Formula  Symmetry  Functional  Result
C$_{8}$H$_{10}$FeO$_{4}$  No. 2  r²SCAN+rVV10  minimum hydrogen–carbon bond distance d$_{min}$ 1.09 Å; minimum carbon–oxygen bond distance d$_{min}$ 1.25 Å; minimum iron–oxygen bond distance d$_{min}$ 1.98 Å
Zr$_{2}$FeCu  No. 225  r²SCAN  minimum zirconium–copper bond distance d$_{min}$ 2.80 Å; minimum zirconium–iron bond distance d$_{min}$ 2.80 Å
C12H12CdCl2N2  C2/c  r²SCAN+rVV10  minimum hydrogen–carbon bond distance d$_{min}$ 1.08 Å; minimum nitrogen–carbon bond distance d$_{min}$ 1.33 Å; shortest C–C bond length 1.38 Å; minimum nitrogen–cadmium bond distance d$_{min}$ 2.36 Å; minimum cadmium–chlorine bond distance d$_{min}$ 2.56 Å
Hf3Ru4Sn  Pmmm  r²SCAN  minimum hafnium–ruthenium bond distance d$_{min}$ 2.77 Å; minimum ruthenium–tin bond distance d$_{min}$ 2.78 Å
Sr$_{2}$PdZn$_{4}$Ge$_{3}$  No. 115  r²SCAN  minimum zinc–germanium bond distance d$_{min}$ 2.51 Å; minimum palladium–zinc bond distance d$_{min}$ 2.55 Å; minimum strontium–germanium bond distance d$_{min}$ 3.30 Å
LaCoC2  Amm2  r²SCAN  shortest C–C bond length 1.37 Å; minimum cobalt–carbon bond distance d$_{min}$ 1.98 Å; minimum lanthanum–carbon bond distance d$_{min}$ 2.78 Å
ThCr2Si2-type YIr$_{2}$Si$_{2}$  -  r²SCAN  minimum iridium–silicon bond distance d$_{min}$ 2.39 Å; minimum yttrium–silicon bond distance d$_{min}$ 3.12 Å
WNi$_{2}$Pt$_{2}$  No. 12  r²SCAN  shortest Ni–Ni bond length 2.57 Å; minimum nickel–platinum bond distance d$_{min}$ 2.60 Å; minimum tungsten–nickel bond distance d$_{min}$ 2.60 Å
Zr$_{6}$NiIr$_{5}$  No. 71  r²SCAN  minimum zirconium–iridium bond distance d$_{min}$ 2.77 Å; minimum zirconium–nickel bond distance d$_{min}$ 2.79 Å
Tl$_{2}$Ag$_{5}$F$_{12}$  No. 2  r²SCAN  minimum silver–fluorine bond distance d$_{min}$ 2.07 Å; minimum thallium–fluorine bond distance d$_{min}$ 2.14 Å
CuAg$_{2}$Zn$_{9}$  No. 2  r²SCAN  minimum copper–zinc bond distance d$_{min}$ 2.47 Å; shortest Zn–Zn bond length 2.51 Å; minimum silver–zinc bond distance d$_{min}$ 2.68 Å
ScZrPtZn  No. 47  r²SCAN  minimum scandium–zinc bond distance d$_{min}$ 2.86 Å; minimum zirconium–platinum bond distance d$_{min}$ 2.86 Å
Li2InI3  C2/m  r²SCAN+rVV10  minimum lithium–iodine bond distance d$_{min}$ 2.73 Å; minimum indium–iodine bond distance d$_{min}$ 3.27 Å
MnPd$_{12}$Ga$_{3}$  No. 123  r²SCAN  minimum palladium–gallium bond distance d$_{min}$ 2.71 Å; shortest Pd–Pd bond length 2.72 Å; minimum manganese–palladium bond distance d$_{min}$ 2.75 Å
PtCuGa$_{2}$  No. 2  r²SCAN  minimum copper–gallium bond distance d$_{min}$ 2.50 Å; minimum platinum–gallium bond distance d$_{min}$ 2.51 Å
Cu2PtAl  F-43m  r²SCAN  minimum copper–aluminum bond distance d$_{min}$ 2.57 Å; shortest Cu–Cu bond length 2.57 Å; minimum copper–platinum bond distance d$_{min}$ 2.57 Å
CsPmMo2O8  P-3m1  r²SCAN  minimum molybdenum–oxygen bond distance d$_{min}$ 1.72 Å; minimum promethium–oxygen bond distance d$_{min}$ 2.33 Å; minimum cesium–oxygen bond distance d$_{min}$ 3.26 Å
Hf$_{2}$ZrNiPd$_{3}$As$_{4}$  No. 6  r²SCAN  minimum nickel–arsenic bond distance d$_{min}$ 2.42 Å; minimum palladium–arsenic bond distance d$_{min}$ 2.48 Å; minimum zirconium–arsenic bond distance d$_{min}$ 2.61 Å; minimum hafnium–arsenic bond distance d$_{min}$ 2.71 Å
AgAl$_{5}$Se$_{8}$  No. 111  r²SCAN+rVV10  minimum aluminum–selenium bond distance d$_{min}$ 2.36 Å; minimum silver–selenium bond distance d$_{min}$ 2.62 Å
ScMgAuGa  No. 216  r²SCAN  minimum magnesium–gold bond distance d$_{min}$ 2.87 Å; minimum scandium–gold bond distance d$_{min}$ 2.87 Å; minimum scandium–gallium bond distance d$_{min}$ 2.87 Å
C$_{14}$H$_{22}$  No. 14  r²SCAN+rVV10  minimum carbon–hydrogen bond distance d$_{min}$ 1.08 Å; shortest C–C bond length 1.39 Å
EuMgZnAs$_{2}$  No. 156  r²SCAN  minimum zinc–arsenic bond distance d$_{min}$ 2.60 Å; minimum magnesium–arsenic bond distance d$_{min}$ 2.61 Å; minimum europium–arsenic bond distance d$_{min}$ 3.08 Å
CsNaTiTe$_{3}$  No. 15  r²SCAN+rVV10  minimum titanium–tellurium bond distance d$_{min}$ 2.55 Å; minimum sodium–tellurium bond distance d$_{min}$ 3.02 Å; minimum cesium–tellurium bond distance d$_{min}$ 3.80 Å
RbBaSbSe$_{4}$  No. 11  r²SCAN+rVV10  minimum antimony–selenium bond distance d$_{min}$ 2.46 Å; minimum barium–selenium bond distance d$_{min}$ 3.30 Å; minimum rubidium–selenium bond distance d$_{min}$ 3.47 Å
Y$_{2}$Rh$_{5}$InGa$_{2}$  No. 127  r²SCAN  minimum rhodium–gallium bond distance d$_{min}$ 2.47 Å; minimum rhodium–indium bond distance d$_{min}$ 2.79 Å; minimum yttrium–gallium bond distance d$_{min}$ 2.80 Å
HgCl$_{2}$·H$_{2}$O  No. 36  r²SCAN+rVV10  minimum oxygen–hydrogen bond distance d$_{min}$ 0.98 Å; minimum hydrogen–chlorine bond distance d$_{min}$ 2.26 Å; minimum mercury–oxygen bond distance d$_{min}$ 2.36 Å
Ni3Au4  I4/mmm  r²SCAN  shortest Ni–Ni bond length 2.39 Å; minimum nickel–gold bond distance d$_{min}$ 2.64 Å
La3RhZn  Fmmm  r²SCAN  shortest Zn–Zn bond length 2.46 Å; minimum lanthanum–rhodium bond distance d$_{min}$ 3.04 Å
MnCo$_{5}$Ga$_{4}$  No. 123  r²SCAN  minimum cobalt–gallium bond distance d$_{min}$ 2.45 Å; minimum manganese–cobalt bond distance d$_{min}$ 2.49 Å
LuTiGe  P4/nmm  r²SCAN  minimum titanium–germanium bond distance d$_{min}$ 2.75 Å; minimum lutetium–germanium bond distance d$_{min}$ 2.91 Å
K2TlCu2Cl6  P-1  r²SCAN+rVV10  minimum copper–chlorine bond distance d$_{min}$ 2.18 Å; minimum thallium–chlorine bond distance d$_{min}$ 3.01 Å; minimum potassium–chlorine bond distance d$_{min}$ 3.04 Å
K$_{2}$MgBeP$_{2}$  No. 72  r²SCAN+rVV10  minimum beryllium–phosphorus bond distance d$_{min}$ 2.35 Å; minimum magnesium–phosphorus bond distance d$_{min}$ 2.57 Å; minimum potassium–phosphorus bond distance d$_{min}$ 3.10 Å